Calculations on Mg4Zn3O7 (R3m) with r2SCAN yield a length of lattice vector a of 2.993 Å and a c lattice constant of 51.26 Å.

Calculations on Ag substituting for Zn in Sc4Ir2PdZn (R-3m) (1 in 4) with r2SCAN yield a length of lattice vector a of 4.608 Å, a c lattice constant of 22.60 Å, a mean distance between the dopant and its 8 nearest neighbours of 2.846 Å and a ΔV_atom/V_atom of 0.471 %.